Computed values

Y5NiPb3 in P63/mcm, No. 193, neutral antisite Y on the Pb sublattice, 36-atom cell, chemical potentials of the pure elements | r2SCAN | formation energy E_f 2.65 eV
Ba3Au2Zn2P4 in P-3m1, neutral P-on-Au antisite, 33-atom cell, from the pure elements | PET-OMat-S (machine-learned potential) | formation energy E_f 0.92 eV
Ru2CuZn9 in P4/mmm, No. 123, neutral antisite Ru on the Zn sublattice (site 4 of 4), 48-atom cell, chemical potentials of the pure elements | PBEsol | formation energy E_f 0.74 eV
SrPb2O2Cl2 in C2/m, neutral Li interstitial, 28-atom cell, from the pure elements | rVV10 | formation energy E_f -0.55 eV
Mg3VO4 in Pm-3m, No. 221, neutral missing vanadium atom, 32-atom cell, chemical potentials of the pure elements | SCAN (remark: doubtful: it includes the strain energy of another functional's geometry) | formation energy E_f 0.69 eV
CrRh6Ga in P4/mmm, neutral Cr-on-Ga antisite, 32-atom cell, from the pure elements | PET-OMat-S (machine-learned potential) | formation energy E_f 0.77 eV
CaHf2Ni9 in R-3m, No. 166, neutral missing Hf atom, 36-atom cell, chemical potentials of the pure elements | r2SCAN | formation energy E_f 2.84 eV
PtNiCuAl in Pmmm, neutral H interstitial, 32-atom cell, from the pure elements | SOGGA11 (remark: doubtful: it includes the strain energy of another functional's geometry) | formation energy E_f 0.61 eV
RbCO2 in Pbam, neutral O vacancy (site 1 of 2), 32-atom cell, from the pure elements | MACE-MPA-0 (machine-learned potential) | formation energy E_f 4.57 eV
Cu2HgSnS2Se2 in C2, neutral Sn-on-Hg antisite, 32-atom cell, from the pure elements | BEEF-vdW (remark: doubtful: it includes the strain energy of another functional's geometry) | formation energy E_f 0.15 eV
Hg3Zn3Se4Te2 in Cm, No. 8, neutral Zn interstitial, 36-atom cell, chemical potentials of the pure elements | LAK (remark: doubtful: it includes the strain energy of another functional's geometry) | formation energy E_f 0.53 eV
Cs2SrCdCl6 in Fm-3m, neutral Cs vacancy, 30-atom cell, from the pure elements | PBEsol (remark: doubtful) | formation energy E_f 5.53 eV
Mg3Cd2HgS6 in Cm, neutral S vacancy (site 2 of 6), 36-atom cell, from the pure elements | r2SCAN+rVV10 | formation energy E_f 2.51 eV
RhNi3Ge4 in Pm, No. 6, neutral missing Ni atom (site 1 of 3), 32-atom cell, chemical potentials of the pure elements | rev-vdW-DF2 (remark: doubtful: it includes the strain energy of another functional's geometry) | formation energy E_f 1.26 eV
BaPd2PSb in I4/mmm, neutral Pd vacancy (next to 4 Sb), 30-atom cell, from the pure elements | r2SCAN+SOC (remark: doubtful: it includes the strain energy of another functional's geometry) | formation energy E_f 1.04 eV
NbW2MoCo8 in P-4m2, neutral Co vacancy (site 1 of 2), 24-atom cell, from the pure elements | PBEsol | formation energy E_f 1.71 eV
Ga4Al2P3Sb3 in P3m1, neutral Ga vacancy (site 2 of 4), 36-atom cell, from the pure elements | r2SCAN | formation energy E_f 1.94 eV
HgZn2SeTe2 in I-4m2, neutral Zn vacancy, 30-atom cell, from the pure elements | PET-OMAD-S (machine-learned potential) | formation energy E_f 1.97 eV
ordered InAs0.25Sb0.75 in I-42m, No. 121, neutral antisite Sb on the As sublattice, 32-atom cell, chemical potentials of the pure elements | HSE06 (remark: doubtful: it includes the strain energy of another functional's geometry) | formation energy E_f 0.23 eV
ZrNi3Ge2Si2 in Pm, No. 6, neutral antisite Ni on the Zr sublattice, 32-atom cell, chemical potentials of the pure elements | HSE06 (remark: doubtful: it includes the strain energy of another functional's geometry) | formation energy E_f 2.20 eV
Zr3Pd12In in P4/mmm, No. 123, neutral missing Zr atom (site 2 of 2), 32-atom cell, chemical potentials of the pure elements | PET-MAD-S 1.6 (machine-learned potential) | formation energy E_f 4.14 eV
In7As5Sb2 in Immm, neutral As interstitial, 28-atom cell, from the pure elements | vdW-DF3-opt1 (remark: doubtful: it includes the strain energy of another functional's geometry) | formation energy E_f 0.71 eV
ordered Ga0.75Al0.25As0.25Sb0.75 in P1, No. 1, neutral missing Sb atom (site 2 of 3), 32-atom cell, chemical potentials of the pure elements | r2SCAN | formation energy E_f 3.25 eV
GaAl6P2As5 in Imm2, neutral Al vacancy (site 1 of 6), 28-atom cell, from the pure elements | PBEsol (remark: doubtful: the cell, or its vacuum, may be too small for this result) | formation energy E_f 3.41 eV